DFT results

According to rev-vdW-DF2, the loss of one H atom from adsorbed (CH3)2NNH2 to the Ru(0001) surface, leaving CH3N(CH2)NH2* and H* (remark: this method missed its lab check) has a forward activation barrier from the adsorbed reactant of 0.55 eV and an apparent activation energy relative to the gas-phase reactant of -1.26 eV.
At the RPBE//rev-vdW-DF2 level, SiF adsorbed on O-precovered Mo(110) with 10.7 O atoms per nm² (1.12 nm² cell) (remark: the same calculation in rev-vdW-DF2 missed its lab check on clean surfaces; the layer has a lower arrangement that the search missed) shows a reaction energy to form it from the gases HF, SiH$_4$ and H$_2$ of -1.55 eV and a shift in adsorption energy vs. the clean surface (positive if weaker) of 0.71 eV.
According to ωB97X-D3(BJ), the reactant complex of the gas-phase reaction Ru(chd)(CO)2 + Si(OH)3(Si(OH)3) → Ru(Si(OH)3)2(chd)(CO)2 (singlet; second reactant: a molecular model of an oxygen vacancy, which is an Si-Si bond; surface modeled: silica; chd: 1,3-cyclohexadiene) has a relative entropy at 298 K and 1 bar (vs. separated reactants) of -204.8 J/(mol K), a Ru–O bond length (additional bond between the reactants) of 2.30 Å, a bond order (Mayer) of the additional Ru···O bonding interaction between the reactants of 0.21 and a Hirshfeld partial charge summed over the first reactant's atoms of -0.07 e.
According to r2SCAN+rVV10, a surface Si atom (bonded to H and 2 Si, and to C of the adsorbate; 0.1 Å above the adsorbate-free surface's top heavy atom) beside reacted ZnMe2 (split into CH3Zn (on Si) and CH3 (on Si)) on 2×1-reconstructed Si(100) slab with both atoms of every dimer singly H-terminated (coverage 0.85 per nm²) (remark: other products may be lower) has a length of the Si–H bond of 1.50 Å, a shortest Si–Si bond length of 2.35 Å, a maximum Si–Si bond length of 2.36 Å and a Si–C bond length to the adsorbate of 1.89 Å.